Calculated properties

Formula; Symmetry; Case; Theory; Result
SnSiGe2; P3m1; In_{Si} (site 3 of 3), 1-in-9 replacement; MACE-MPA-0 (machine-learned potential); energy of substitution 0.25 eV
NiPt; R-3m; (11-20) surface, 6.7 Å film; LDA; magnetic moment 0.46 μB per atom